DFT results

According to r2SCAN with spin-orbit coupling, Li<sub>2</sub>Hg<sub>2</sub>S<sub>3</sub> (space group I-4m2, No. 119) has an overall single-axis fraction of the CBM spin texture (r2SCAN) of 50 % and a valley splitting at the valence band maximum (r2SCAN) of 0.000 meV.